Simulation summary

| crystal | symmetry | functional | result |
|---|---|---|---|
| TlHgInCl4 | C2/m, #12 | r2SCAN+rVV10 | Tl 6s orbital occupancy per atom 2.0; mean energy of the filled thallium 6s states measured from the valence band edge -3.78 eV; Tl 6p orbital occupancy per atom 0.7; Hg 5d orbital occupancy per atom 10; mean energy of the filled mercury 5d states measured from the valence band edge -4.52 eV; In 5s orbital occupancy per atom 0.8 |
| RbKMnI4 | P21/m | r2SCAN+U+rVV10 | Rb 4p orbital occupancy per atom 6.0; mean energy of the filled rubidium 4p states measured from the valence band edge -10.11 eV; K 3p orbital occupancy per atom 6.0; mean energy of the filled potassium 3p states measured from the valence band edge -12.90 eV; Mn 3d orbital occupancy per atom 5.3; mean energy of the filled manganese 3d states measured from the valence band edge -3.48 eV |
| CmO(OH) | P21/m, #11 | r²SCAN | H 1s orbital occupancy per atom 0.3; mean energy of the filled hydrogen 1s states measured from the valence band edge -6.53 eV |
| Sr6IrBi2 | P-62m, #189 | r2SCAN+rVV10 | Ir 5d orbital occupancy per atom 8.8; DOS-weighted average of E − EF over occupied Ir 5d states -1.82 eV; Bi 6s orbital occupancy per atom 1.9; DOS-weighted average of E − EF over occupied Bi 6s states -10.95 eV; Bi 6p orbital occupancy per atom 4.9; DOS-weighted average of E − EF over occupied Bi 6p states -2.44 eV |